When an O atom (bonded to 1 In and 2 Zn at 1.86 to 2.12 Å) in amorphous In-Ga-Zn-O (In:Ga:Zn = 5:1:6) (melt-quench model no. 5, without defects) is calculated with HSE06 on r²SCAN geometries (remark: such values missed their lab check; a learned potential made the glass), the electric quadrupole coupling constant C_Q of the O-17 nucleus is 5.20 MHz. When a Zn atom (neighbours O at 1.90, 2.00 and 2.05 Å; H at 1.62 Å; nearest metal In at 2.75 Å; 1.62 Å from the defect) at an O vacancy holding one H (charge -1; as H on metal; the missing O was bonded to 3 In and 1 Zn; nearest metals In at 2.0 Å, In at 2.0 Å, Zn at 2.3 Å, In at 2.5 Å and In at 3.7 Å) in amorphous In-Ga-Zn-O (In:Ga:Zn = 5:1:3) is calculated with HSE06 on r²SCAN geometries (remark: such values missed their lab check; a learned potential made the glass; it may ionize in a larger cell; metals trap two of the electrons, and in HSE06 such forms are almost never as stable as charge +1; the sign means little, as η is near 1), the ⁶⁷Zn quadrupole coupling constant (C_Q) is -17.9 MHz and the electric field gradient asymmetry parameter is 0.91.